Simulation summary

hexagonal cesium silver gold telluride Cs2AgAuTe2 [P-6m2, no. 187], +1% uniaxial strain along [0001] | BEEF-vdW | volume 40.2 Å³ per atom
SrIrCoSi2 [I-4m2] | PET-OMat-S (machine-learned potential) | volume 17.4 Å³ per atom
ReIn [P6/mmm], on the lattice of MnIn | HISS | density of states within about 0.2 eV of the Fermi level 0.362 states/eV per atom
rhombohedral lanthanum scandium indium nitride La2Sc3In2N7 [R3m, no. 160] | r²SCAN+D3(BJ)+SOC | mean electron effective mass 0.49 electron masses
hexagonal NaBrF2 [P6_3/mmc, no. 194] | PBEsol | formation energy -1.75 eV per atom
tetragonal Na2ZnGeTe4 [I-4, no. 82] | HSE06 | volume 34.1 Å³ per atom
tetragonal Ti-Pd compound TiPd2 [I4/mmm, no. 139], +3% uniaxial strain along [100], other dimensions held | LAK | density of states within about 0.2 eV of the Fermi level 0.607 states/eV per atom | mean Fermi velocity 3.182 10⁵ m/s | energy relative to the unstrained cell 6.409 meV/atom | uniaxial stress, positive in tension 4.486 GPa
rhombohedral vanadium cobalt carbide V2CoC [R3m, no. 160] | r2SCAN (remark: without LO-TO splitting) | highest zone-center phonon frequency 711 cm⁻¹